Calculated properties

PBEsol+U+SOC run on CsDySe2 (R-3m), lattice parameters set to DyTlSe2 values finished: highest spin moment of any atom = 4.853 Bohr magnetons, largest orbital moment magnitude on any atom = 1.364 Bohr magnetons
HISS run on neptunium diselenide (NpSe2) (P4/nmm) finished: highest spin moment of any atom = 3.736 Bohr magnetons
AM05 run on Cl8Mn3Na2 (R-3m), 120° spin structure finished: highest spin moment of any atom = 4.466 Bohr magnetons, energy relative to the ferromagnetically initialized state = -12.12 meV per Mn atom
DFT-HSE06 run on ClCuLaO7V2 (P4/mmm) finished: highest spin moment of any atom = 0.757 Bohr magnetons